{"compound": "Mn2Fe3", "space_group": "Fmmm", "system": "-3.6% biaxial strain in the (001) plane, other dimensions held", "method": "GGA-PBEsol", "electronic density of states near the Fermi level (within about 0.2 eV) [states/eV per atom]": 1.258, "spin polarization near the Fermi level [%]": 32.42, "maximum local spin moment [Bohr magnetons]": 1.896, "ΔE vs. the undeformed cell [meV atom⁻¹]": 58.20, "average of the two in-plane principal stresses (tension taken as positive) [GPa]": -26.84}
{"compound": "SrAl2HfO6", "space_group": "Imm2", "method": "GGA-PBEsol", "calculated band gap [eV]": 4.00}